## C$_2$PtTi$_3$ (P6$_3$/mmc), neutral vacant Ti site (6-fold site), 48-atom simulation cell
HISS results
electronic DOS in a window of about ±0.4 eV centered on the Fermi energy: 0.386 states/eV per atom

## Bi$_2$SnY$_4$ (I$\bar{4}$2d)
SCAN+rVV10 results
electronic DOS in a window of about ±0.4 eV centered on the Fermi energy: 0.850 states/eV per atom

## titanium trialuminide (TiAl$_3$) (I4/mmm), In substituting for Al (site 3 of 5), x_In = 4.17%
r²SCAN results
electronic DOS in a window of about ±0.4 eV centered on the Fermi energy: 0.365 states/eV per atom

## Ta4AlS8 (F-43m)
r2SCAN+SOC results
electronic DOS in a window of about ±0.4 eV centered on the Fermi energy: 0.394 states/eV per atom

## MoN$_5$TaW$_3$ (P3m1)
HSE06 results
electronic DOS in a window of about ±0.4 eV centered on the Fermi energy: 0.362 states/eV per atom

## MoNbZr (Imma), W substituting for Mo, x_W = 12.5%
PBEsol results
electronic DOS in a window of about ±0.4 eV centered on the Fermi energy: 1.046 states/eV per atom

## InN$_2$Ti$_3$ (P6$_3$/mmc), neutral H interstitial, 48-atom simulation cell
LDA results
electronic DOS in a window of about ±0.4 eV centered on the Fermi energy: 0.506 states/eV per atom

## CoRh$_4$V$_4$ (I4/mmm), Cu substituting for Rh, substituted fraction x = 1/12
HISS results
electronic DOS in a window of about ±0.4 eV centered on the Fermi energy: 0.499 states/eV per atom

## Ca$_3$Zn$_{11}$ (Immm)
SG4 results
electronic DOS in a window of about ±0.4 eV centered on the Fermi energy: 0.379 states/eV per atom

## NNp$_2$Sb (R$\bar{3}$m), C substituting for N, x_C = 14.3%
PBEsol+SOC results
electronic DOS in a window of about ±0.4 eV centered on the Fermi energy: 2.156 states/eV per atom
net spin magnetization integrated over the cell: 42.04 μ_B
maximum spin magnetic moment on a single atom: 2.877 μ_B
maximum absolute local orbital moment: 2.388 μ_B

## AsCrPd (P$\bar{6}$2m), P substituting for As (next to 6 Cr and 3 Pd), x_P = 16.7%
r2SCAN+SOC results
electronic DOS in a window of about ±0.4 eV centered on the Fermi energy: 0.244 states/eV per atom
net spin magnetization integrated over the cell: 18.93 μ_B
maximum spin magnetic moment on a single atom: 3.311 μ_B
maximum absolute local orbital moment: 0.013 μ_B

## Co$_2$Hf$_3$Zn$_3$ (P31m), Ni substituting for Co, substituted fraction x = 1/6
PBEsol results
electronic DOS in a window of about ±0.4 eV centered on the Fermi energy: 0.671 states/eV per atom

## Pt$_2$Si$_4$TiW (P4/mmm), neutral vacant Pt site (next to 2 Pt, 8 Si and 4 W), 32-atom simulation cell
r²SCAN results
electronic DOS in a window of about ±0.4 eV centered on the Fermi energy: 0.483 states/eV per atom

## molybdenum mononitride (MoN) (P3m1), Pb substituting for Mo, substituted fraction x = 1/18
r²SCAN results
electronic DOS in a window of about ±0.4 eV centered on the Fermi energy: 0.518 states/eV per atom

## Mo$_2$Ni$_3$Pt$_6$W (Cmmm)
OFR2 results
electronic DOS in a window of about ±0.4 eV centered on the Fermi energy: 1.132 states/eV per atom

## N$_8$Sc$_5$Ti$_3$ (R$\bar{3}$m)
rMS-RPBEl results
electronic DOS in a window of about ±0.4 eV centered on the Fermi energy: 0.249 states/eV per atom